[PET-MAD-S 1.6 (machine-learned potential)] Na6ZnTl2 [C2/m] (remark: doubtful): lowest Γ-point phonon frequency excluding acoustic modes (imaginary reported as negative) = 28.11 1/cm
[SevenNet-0 (machine-learned potential)] InGaScAlSe6 [Cm]: lowest Γ-point phonon frequency excluding acoustic modes (imaginary reported as negative) = 46.28 1/cm
[PBE] CdPbS2 [P-4m2], fixed CdHgS2 cell: lowest Γ-point phonon frequency excluding acoustic modes (imaginary reported as negative) = -40.48 1/cm
[PBEsol] Al3P2As [P3m1]: lowest Γ-point phonon frequency excluding acoustic modes (imaginary reported as negative) = 74.25 1/cm, average ε_∞ = 8.708, long-wavelength refractive index n_∞ averaged over polarisation directions = 2.951, birefringence n_∥ − n_⊥ relative to the optic axis = -0.002
[r2SCAN] boron subphosphide [R-3m], at a pressure of 1.5 GPa: lowest Γ-point phonon frequency excluding acoustic modes (imaginary reported as negative) = 343.7 1/cm
[r2SCAN] anti-CdCl2-type Cs2O [R-3m], -2.25% biaxial strain in the (0001) plane: lowest Γ-point phonon frequency excluding acoustic modes (imaginary reported as negative) = 51.85 1/cm
[PBEsol] zinc-blende indium phosphide, +2.4% (001) biaxial strain, out-of-plane dimension fixed: lowest Γ-point phonon frequency excluding acoustic modes (imaginary reported as negative) = 276.8 1/cm
[GFN1-xTB (tight binding)] Sn4GeSi7 [Pm]: lowest Γ-point phonon frequency excluding acoustic modes (imaginary reported as negative) = 14.00 1/cm
[MACE-MPA-0 (machine-learned potential)] Sn3STe2 [I4/mmm]: lowest Γ-point phonon frequency excluding acoustic modes (imaginary reported as negative) = -111.3 1/cm
[PBEsol] Mg3SbBi [P3m1]: lowest Γ-point phonon frequency excluding acoustic modes (imaginary reported as negative) = 64.72 1/cm
[PBEsol] CoAl3 [Pm-3m], +2.4% [111] uniaxial strain, lateral dimensions fixed: lowest Γ-point phonon frequency excluding acoustic modes (imaginary reported as negative) = 110.4 1/cm
[MACE-MPA-0 (machine-learned potential)] RuCoPdSi6 [I4mm]: lowest Γ-point phonon frequency excluding acoustic modes (imaginary reported as negative) = 86.45 1/cm